Simulation summary

1. antipolar Pbca ZrO2 (001) slab in vacuum (6 cation layers), orientation indexed to a 10.1 × 5.3 × 5.1 Å cell, clean slab, 1 substitutional Si at Zr sites in each 53 Å² lateral cell, dopants in the middle of the slab: PBEsol on r²SCAN+rVV10 geometries (remark: not checked against measurements) solution energy (taking up α-cristobalite and giving off monoclinic ZrO2) 2.004 eV per Si, magnitude of the change on doping in the vacuum-level step 0.23 eV